Simulation summary

* hexagonal TaRu7 (P-6m2): r²SCAN bulk modulus 313 GPa
* monoclinic LiMg2Si4As7 (P21): DFT-LDA volume 21.9 Å³/atom
* hexagonal BiTa3S6 (P6322): r²SCAN formation energy -1.01 eV/atom
* tetragonal Pt4SeS3 (P-4m2): r²SCAN shear modulus 32 GPa, Young's modulus 90 GPa
* orthorhombic Cu2Pd3O8 (Cmmm): r2SCAN+U density 6.74 g/cm³, energy above competing phases 49 meV/atom, states at Fermi level 0.19 per eV per atom
* tetragonal Hf(CN2)F2 (P4/mmm): r2SCANh, of the electrons alone, at long wavelengths birefringence 0.990, refractive index 1.809
* trigonal TaNb2Mo3 (02-21) (P-3m1): r²SCAN work function 3.84 eV
* cubic MnFe3Co4 (100) (Im-3m): r²SCAN surface energy 2.91 J/m2
* NaLi2PO4 (Pmn21): r2SCAN, of the electrons alone, at long wavelengths birefringence 0.008, refractive index 1.544 [measured: NaLi2PO4 (nalipoite, Pnma): refractive index 1.533 (single crystal, at 589 nm, least principal value)]
* NiAs-type MnTe: r2SCAN+rVV10 (remark: without scattering by spins) lattice thermal conductivity along a at 300 K by the Boltzmann equation in r2SCAN 1.81 W/(m K), lattice thermal conductivity along b at 300 K by the Boltzmann equation in r2SCAN 1.81 W/(m K), lattice thermal conductivity along c at 300 K by the Boltzmann equation in r2SCAN 2.85 W/(m K), mean lattice thermal conductivity with one isotope of each element at 300 K by the Boltzmann equation in r2SCAN 2.17 W/(m K), lattice thermal conductivity in its best direction at 300 K by the Boltzmann equation in r2SCAN 2.85 W/(m K) [measured: thermal conductivity 0.013 W/(cm K) (298 K, stoichiometric)]
* HgNiO3 (R-3), (2-1-16) surface, no spin: r2SCAN+U surface energy 1.53 J/m2
* monoclinic Cs2ZnSnS4 (001) (C2/c): r2SCAN+rVV10 surface energy 0.29 J/m2
* orthorhombic CdNpO4 (Cmmm): r2SCAN+U bulk modulus 134 GPa
* monoclinic Na7CN2 (C2/m): r²SCAN formation energy -0.28 eV/atom
* monoclinic KGaTe2 (C2/c): r2SCAN+rVV10 density 4.31 g/cm³, energy above competing phases 15 meV/atom, cohesive energy 3.06 eV/atom
* BeFeF4 (Cmcm): HSE calculated band gap 4.31 eV
* tetragonal La2Mg (103) (I4/mmm): r²SCAN work function 3.20 eV
* Cu3SeS2 (Imm2): r²SCAN bulk modulus 87 GPa
* monoclinic MnSiP5 (Cm): r²SCAN formation energy -0.27 eV/atom
* hexagonal CaOs3B2 (P6/mmm): r²SCAN volume 13.3 Å³/atom
* monoclinic SrCa5O6 (C2/m): PBE0 volume 14.3 Å³/atom
* trigonal Ni5Ga2Te2 (P-3m1): r²SCAN volume 16.2 Å³/atom
* Hf4NbIrBi2 (I4/mcm): Meep, on r2SCAN contrast of the mask's dense lines 93.3 %, mask's difference in best focus between two pitches 6.6 nm
* hexagonal AlNb3O6 (P6322): r2SCANh (remark: without LO-TO splitting) highest zone-center phonon 759 cm-1
* monoclinic Ba4Ca2LaAgHf8O24 (Pm), temperature: 300: HSE lattice thermal conductivity along c at 300 K by the Boltzmann equation in HSE06 1.93 W/(m K)
* cubic InAl3Sb4 (P-43m): Boltzmann equation in r2SCAN+rVV10 share of the lattice thermal conductivity that is tunnelling between modes at 300 K by the Boltzmann equation in r2SCAN 0.64 %, ratio of the best direction's lattice thermal conductivity to the worst's at 300 K by the Boltzmann equation in r2SCAN 1.00, lattice thermal conductivity in its worst direction at 300 K by the Boltzmann equation in r2SCAN 20.96 W/(m K), mean width of the phonons, as a share of their frequency, in r2SCAN with dispersion forces at 300 K 0.4 %, mean lattice thermal conductivity at 300 K by the Boltzmann equation in r2SCAN 20.96 W/(m K)
* K2TeSe2 (Cmc21): r2SCAN+rVV10 magnetic moment 0.00 μB/atom
* monoclinic Sn23O44 (C2/m): G₀W₀@r2SCAN calculated band gap by G0W0 to which the spectrum is moved 1.77 eV, calculated band gap by G0W0 1.77 eV
* hexagonal InWN2 (P-6m2): r²SCAN density 10.37 g/cm³, energy above competing phases 70 meV/atom, cohesive energy 5.29 eV/atom, states at Fermi level 0.27 per eV per atom
* Rb2LiSb (P63/mmc): HSE06+D3 formation energy -0.52 eV/atom
* cubic Hf6InSb (Pm-3), spin-orbit: if heavy: Eliashberg theory (on r2SCAN's linear response, with PBEsol's spin-orbit correction) coherence length without defects in r2SCAN, with any correction for spin-orbit coupling 48 nm, spread of the superconducting gap over the Fermi surface in r2SCAN, with any correction for spin-orbit coupling 47 %, product of λ and the phonons' mean square energy in r2SCAN, with any correction for spin-orbit coupling 99 meV²
* orthorhombic Ba6Hf5TaO17N (Pmmm): r2SCAN, of the electrons alone, at long wavelengths birefringence 0.136, refractive index 2.179